ordered Rb0.8K0.2I (space group Immm), neutral H interstitial defect (H_i), calculated in a cell of 30 atoms | rev-vdW-DF2 (remark: doubtful: differences from other cells or methods may come from unequal k-meshes, smearings or other settings) | maximum local spin moment 0.263 μB
InNiO3 (space group Pnma), (001) surface plane, thickness t = 5.1 Å | DFT (LDA) | maximum local spin moment 0.668 μB